Calculations on Sn₂SSe₂Te (P3m1) (at 8 GPa) with PBE+D3(BJ) (remark: doubtful: the k-mesh, or the interpolation on it, may be too coarse) yield a lattice parameter a of 3.603 Å, a unit-cell parameter c of 11.82 Å, a ρ of 6.935 g/cm3, a ⟨dNN⟩ of 2.723 Å, a shortest S nearest-neighbour distance of 2.587 Å and a longest S bond length in the first coordination shell of 2.587 Å. Calculations on NiCoGeSi (Pmm2) (-3% biaxial strain in the (100) plane) with LAK yield a theoretical bandgap of 0.00 eV.